* Sn-N bond breaking by aqueous H3PO4 etchant on surface-oxidized Sn nitride (surface cluster model Sn(OH)3-NHSn(OH)3), 3 further explicit waters, etchant at 1 mol/L, a path on which the metal first binds the new group: r2SCAN-D4/SMD//B3LYP-D4 (remark: this method missed its lab check; includes the metal's uptake of water; the metal may hold too few waters; forms with a further bridge, which can be much lower, were left out) G(reactant complex) − G(separated reactants) at 25 °C -85.7 kJ/mol, Gibbs free energy change at 25 °C from the separated reactants to transition state 1 (Sn-O bond-forming step) -73.9 kJ/mol, relative Gibbs energy ΔG of the intermediate (bond uncleaved, incoming non-water group bound to the metal, 25 °C, separated reactants as zero) -137.5 kJ/mol, Gibbs energy ΔG of the post-reactive complex relative to the reactants at infinite separation (25 °C) -107.0 kJ/mol
* Ge–H oxidation in GeH2(SiH3)–H (SiGe model cluster) by HO2⁻(aq), 3 further explicit waters, etchant at 1 mol/L, one-step oxidation: PBE0-D3(BJ)/SMD//B3LYP-D4 (remark: this method missed its lab check) G(reactant complex) − G(separated reactants) at 25 °C 33.5 kJ/mol, ΔG‡ relative to separated reactants (Ge-O and H-O forming, Ge-H and O-O breaking, 25 °C) 112.4 kJ/mol, Gibbs energy ΔG of the post-reactive complex relative to the reactants at infinite separation (25 °C) -334.1 kJ/mol
* the aqueous cleavage of the Sn-O bond of Sn(OH)3-OSn(OH)2CH3 (a cluster model of a tin-oxo resist) by HF2⁻, 3 further explicit waters, etchant at 1 mol/L, a path on which the metal first binds the new group: r2SCAN-D4/SMD//B3LYP-D4 (remark: this method missed its lab check; includes the metal's uptake of water; the metal may hold too few waters; forms with a further bridge, which can be much lower, were left out) G(reactant complex) − G(separated reactants) at 25 °C -32.5 kJ/mol, ΔG‡(TS1) vs. separated reactants (Sn–F formation + H transfer, 25 °C) -18.9 kJ/mol, relative Gibbs energy ΔG of the intermediate (bond uncleaved, incoming non-water group bound to the metal, 25 °C, separated reactants as zero) -78.0 kJ/mol, Gibbs energy at 25 °C of the second transition state, where the tin–oxygen bond breaks, referenced to infinitely separated reactants -38.4 kJ/mol, Gibbs energy ΔG of the post-reactive complex relative to the reactants at infinite separation (25 °C) -92.4 kJ/mol
* F⁻-induced Al–N bond scission in the AlN model cluster Al(OH)2(H2O)-NHAl(OH)2(H2O) in water, 3 further explicit waters, etchant at 1 mol/L, a path on which the metal first binds the new group: ωB97M-V/C-PCM//B3LYP-D4 (remark: this method missed its lab check; includes the metal's uptake of water; the metal may hold too few waters; forms with a further bridge, which can be much lower, were left out) G(reactant complex) − G(separated reactants) at 25 °C -16.2 kJ/mol, relative Gibbs free energy of TS1 (Al-F bond forming and 2 H transfers, 25 °C, separated reactants set to zero) 17.7 kJ/mol, relative Gibbs energy ΔG of the intermediate (bond uncleaved, incoming non-water group bound to the metal, 25 °C, separated reactants as zero) -46.5 kJ/mol, Gibbs energy at 25 °C of the second transition state, where the aluminum–nitrogen bond breaks, referenced to infinitely separated reactants -5.0 kJ/mol, Gibbs energy ΔG of the post-reactive complex relative to the reactants at infinite separation (25 °C) -84.2 kJ/mol